Simulation summary

| Formula | Space group | System | Functional | Remark | Result |
|---|---|---|---|---|---|
| ScYTl2Te3S | Pm | - | DFT-r2SCAN | - | frequency of the lowest Γ-point optical mode (negative values denote imaginary frequencies) 26.88 cm-1 |
| PdNiPt₈ | P4/m, no. 83 | -1.6% biaxial strain parallel to (001) | DFT-r2SCAN | doubtful: the cells may be in different spin or electronic states, so their differences needn't come from the stated change | cell parameter along the c axis 3.994 Å; distance from platinum to the closest atom in its first coordination shell 2.625 Å; maximum first-shell Pt–neighbour separation r_max 2.837 Å; perpendicular strain ε⊥ along the (001) normal 2.336 % |